{"compound": "SrMnGa₃", "space_group": "Pm3̄m", "method": "DFT (r2SCAN)", "second-order elastic constant C11 [GPa]": 182, "second-order elastic constant C12 [GPa]": -4.1, "second-order elastic constant C44 [GPa]": 18.3}
{"compound": "C₁₂H₁₄Cu₃I₃N₄S", "space_group": "P1̄", "method": "r²SCAN+rVV10", "second-order elastic constant C11 [GPa]": 19.5, "second-order elastic constant C12 [GPa]": 11.7, "second-order elastic constant C13 [GPa]": 10.8, "second-order elastic constant C22 [GPa]": 26.0, "second-order elastic constant C23 [GPa]": 16.9, "second-order elastic constant C33 [GPa]": 23.1}
{"compound": "Hf3C2O", "space_group": "C2/m", "method": "DFT (r2SCAN)", "second-order elastic constant C11 [GPa]": 431, "second-order elastic constant C12 [GPa]": 132, "second-order elastic constant C13 [GPa]": 121, "second-order elastic constant C22 [GPa]": 463, "second-order elastic constant C23 [GPa]": 111, "second-order elastic constant C33 [GPa]": 458}
{"compound": "Ag₂MgF₅", "space_group": "Pbcn", "method": "DFT (r2SCAN)", "second-order elastic constant C11 [GPa]": 61.5, "second-order elastic constant C12 [GPa]": 30.5, "second-order elastic constant C13 [GPa]": 43.4, "second-order elastic constant C22 [GPa]": 34.6, "second-order elastic constant C23 [GPa]": 39.4, "second-order elastic constant C33 [GPa]": 62.6}
{"compound": "triclinic SmBO₃", "method": "DFT (r2SCAN)", "second-order elastic constant C24 [GPa]": -7.9, "second-order elastic constant C25 [GPa]": -17.0, "second-order elastic constant C26 [GPa]": -55.5, "second-order elastic constant C34 [GPa]": -38.5, "second-order elastic constant C35 [GPa]": -52.0, "second-order elastic constant C36 [GPa]": -2.6}
{"compound": "Co2PdSe6", "space_group": "C2/m", "method": "r²SCAN+rVV10", "remark": "elastically unstable", "second-order elastic constant C46 [GPa]": 9.1}
{"compound": "MgCrP₄O₁₂", "space_group": "C2/c", "method": "r²SCAN+U", "second-order elastic constant C44 [GPa]": 66.2, "second-order elastic constant C55 [GPa]": 40.1, "second-order elastic constant C66 [GPa]": 37.8, "second-order elastic constant C15 [GPa]": 6.3, "second-order elastic constant C25 [GPa]": -6.8, "second-order elastic constant C35 [GPa]": -8.8}
{"compound": "SrYSe2F", "space_group": "P4/nmm", "method": "DFT (r2SCAN)", "second-order elastic constant C11 [GPa]": 111, "second-order elastic constant C12 [GPa]": 34.1, "second-order elastic constant C13 [GPa]": 37.4, "second-order elastic constant C33 [GPa]": 86.2, "second-order elastic constant C44 [GPa]": 9.9, "second-order elastic constant C66 [GPa]": 41.6}